Computed values

Formula  Space group  System  Theory  Remark  Result
alpha-quartz silicon(IV) oxide  P3221  P–B defect pair (PSi–BSi), spin magnetic moments of 0 and 1 μB in charge states 0 and -1, respectively, metastable in charge state 0  r²SCAN + one-dimensional multiphonon theory with HSE06 coupling  one charge is never the lowest (negative U); other routes probably dominate; such values missed their lab check badly, and real capture can be far faster  direct non-radiative multiphonon capture cross-section for holes at 300 K, defect initially in charge state -1 2e-24 cm²
clean TiN(100)  -  N atom (in C2H6N; bonded to 2 C, and to Ti of the surface) of the adsorbed product of the step SiH(NMe2)3 → SiH(NMe2)2* + NMe2*, surface concentration Γ = 0.86 nm⁻²  PBEsol ΔSCF on r²SCAN+rVV10 geometries  not checked against measurements; the program warned about the relaxation's electronic state; the product may have lower forms  work-function-corrected N 1s BE shift (adsorbate-free surface Φ added) relative to N coordinated to 2 C and one Si in tris(dimethylamino)silane (TDMAS) vapor -3.12 eV
hydroxyl-covered (111) facet of bixbyite-structured Y2O3 carrying 3.1 bridged OH groups per square nanometer, after taking up 3.1 HCl per square nanometer  -  1.94 nm² surface cell  r²SCAN+rVV10  a rebuilt layer, which a real surface needn't reach; from a provisional projection  average O-Y back-bond ICOHP before surface modification (bonds that stay intact, surface O that receives 1 added H) -4.34 eV; mean ICOHP of the intact O–Y back bonds after modification, for surface O bonded to 1 added H -2.62 eV
F-43m GaP host with tellurium incorporated at 1.56% of the phosphorus lattice positions (3.9×10²⁰ cm⁻³)  -  neutral dopants arranged periodically, fixed undoped r2SCAN cell, without spin-orbit interaction  LAK on r²SCAN geometries  not checked against measurements  height of the L valley above the bottom of the conduction band in the pure host 0.229 eV; doping-induced shift of the L valley relative to the conduction band edge 0.014 eV; Ec(Γ) − E_CBM in the undoped host 0.660 eV; change in Γ-valley energy upon doping, measured from the conduction band edge 0.035 eV
F-terminated bixbyite In2O3(111) (3.4 F nm⁻²)  -  reaction In(NH2)3* → In vacancy + In(NH2)3(g) at a top In atom (originally bonded to 3 O and 3 F), 1.78 nm² surface cell  RPBE//r²SCAN+rVV10  not checked against measurements  energy required for desorption of the etch product 3.10 eV
Al3Ru2  I4/mmm  bound S–vacancy pair, with the vacancy on the Ru site,  r²SCAN+rVV10 on rescaled r²SCAN geometries  not checked against measurements  common logarithm of the vacancy content per matrix atom that puts half of the S in S–vacancy complexes at 100 °C -46.9; common logarithm of the vacancy content per matrix atom that puts half of the S in S–vacancy complexes at 400 °C -26.3; common logarithm of the vacancy content per matrix atom that puts half of the S in S–vacancy complexes at 800 °C -16.8
amorphous oxide of In and Ga in the atomic ratio 2:1  -  Ga atom (bonded to 4 O; to 5 O without the defect; 2.07 Å from the defect) at an O vacancy holding one H (charge -1; as H on metal; the missing O was bonded to 3 In and 1 Ga; nearest metals In at 1.9 Å, Ga at 2.1 Å, In at 2.1 Å, In at 2.6 Å and In at 3.3 Å)  HSE06 on r²SCAN geometries  such values missed their lab check; a learned potential made the glass; the structure isn't a minimum in HSE06; it may ionize in a larger cell; metals trap two of the electrons, and in HSE06 such forms are almost never as stable as charge +1  quadrupole interaction constant C_Q of the ⁷¹Ga nucleus 20.5 MHz
AbA BcB-stacked Janus bilayer WSSe (S-W-Se/Se-W-S)  -  4 GPa out-of-plane compression, bottom-to-top site notation, anions capitalized  r²SCAN+rVV10  not checked against measurements  electron transfer from the bottom layer to the top layer 2.53 ×10¹² cm⁻²
bare (111)-oriented copper surface  -  Ni atom (in C3NiO3; bonded to 3 C, and to 3 Cu of the surface) of the adsorbed product of the step Ni(CO)4 → Ni(CO)3* + CO*, surface concentration Γ = 1.14 nm⁻²  r²SCAN ΔSCF on r²SCAN+rVV10 geometries  not checked against measurements; the product may have lower forms; less sure for a transition metal in a compound  work-function-corrected Ni 2p3/2 binding energy shift vs. Ni with 4 bonded C neighbours in Ni(CO)4 vapour (Φ of the adsorbate-free surface added) -2.80 eV; nickel 2p3/2 chemical shift (initial-state part, relative to nickel bonded to 4 C in Ni(CO)4 vapour, after adding the work function of the surface without adsorbates) -0.30 eV; final-state (FS) term of the Ni 2p3/2 CLS (ref. Ni bound to 4 C in Ni(CO)4 gas, adsorbate-free surface WF added) -2.50 eV
α-germanium  -  F–Ga defect pair (F(i)–Ga(Ge)), at the measured lattice, charge 0, C1 but nearly Cs symmetry, local vibrational mode: the highest of 2, mainly a stretch of Ge-F  DFT-r2SCAN  -  fraction of the mode's kinetic energy localized on the defect's F atom 0.90; kinetic energy fraction of the mode localized on a Ge neighbor at 1.86 Å from the defect F 0.08; angular deviation from ⟨111⟩ of the motion of the fluorine atom in the defect 5 degrees
surface reaction NH3* → NH2* + H* on the (110) face of molybdenum with 1.1 preadsorbed C6H5CH3 per nm²  -  surface cell area 1.75 nm²  r²SCAN+rVV10//rev-vdW-DF2  the same calculation in rev-vdW-DF2 missed its lab check on clean surfaces' barriers  barrier height from the adsorbed reactant to the transition state 0.68 eV; Ea of the reverse step, with the products adsorbed apart as the reference 1.70 eV
hafnium(IV) carbide  Fm-3m  La-for-Hf substitution (LaHf), Δμi ≤ 0 and vacancy E_f ≥ 0 as the only bounds on the rich limits, no limits from other compounds  DFT-r2SCAN  not checked against measurements  solution energy of La under Hf-rich conditions, relative to bulk La 4.42 eV; solution energy of La under C-rich conditions, relative to bulk La 2.97 eV